Calculated properties

According to r2SCAN, SrFe₂O₄ (Imma) (remark: doubtful) has a harmonic average of the effective mass of holes over crystal directions of 0.803 mₑ. At the HSE06+D3(BJ) level, ruthenium tetroxide (RuO₄) (C2/c) (remark: doubtful) shows a harmonic average of the effective mass of holes over crystal directions of 4.251 mₑ.